DFT results

LAK on r2SCAN geometries predicts that an O atom (bonded to 1 In and 3 Zn; 3.10 Å from the defect) at an O vacancy holding one H (charge -1; as H on metal; the missing O was bonded to 1 Ga and 2 Zn; nearest metals Zn at 1.6 Å, Ga at 1.7 Å, Zn at 2.1 Å, Zn at 2.8 Å and Zn at 3.7 Å) in reduced-density amorphous InGaZnO4 (ρ = 5.24 g cm⁻³) (remark: such values missed their lab check; a learned potential made the glass; it may ionize in a larger cell; metals trap two of the electrons, and in HSE06 such forms are almost never as stable as charge +1) has a nuclear quadrupole coupling constant C_Q of ¹⁷O of 1.50 MHz.